{"compound": "Ta3TiV2C6", "space_group": "P4mm, #99", "method": "GGA-PBEsol", "formation enthalpy [eV per atom]": -0.65}
{"compound": "K2Mg2SbP", "space_group": "P4mm", "system": "1 + 1 superlattice", "method": "DFT-LDA", "remark": "doubtful: it includes the strain energy of another functional's geometry", "formation enthalpy [eV per atom]": -0.64}
{"compound": "TiSnS2Se2", "space_group": "P-3m1, #164", "method": "HSE06+D3(BJ)", "formation enthalpy [eV per atom]": -0.94}
{"compound": "Cu2CdSiS2Se2", "space_group": "Fmm2, #42", "method": "r²SCAN", "formation enthalpy [eV per atom]": -0.56}
{"compound": "Ni6Ga4AlIn", "space_group": "I4/mmm, #139", "method": "HSE", "formation enthalpy [eV per atom]": -0.43}
{"compound": "SrHfSb", "space_group": "I4/mmm, #139", "method": "DFT-LDA", "remark": "doubtful: it includes the strain energy of another functional's geometry", "formation enthalpy [eV per atom]": -0.63}
{"compound": "LuInV2O8", "space_group": "I-4, #82", "method": "HSE", "formation enthalpy [eV per atom]": -2.55}
{"compound": "V5WC3", "space_group": "P3m1, #156", "method": "MACE-MPA-0 (machine-learned potential)", "formation enthalpy [eV per atom]": -0.41}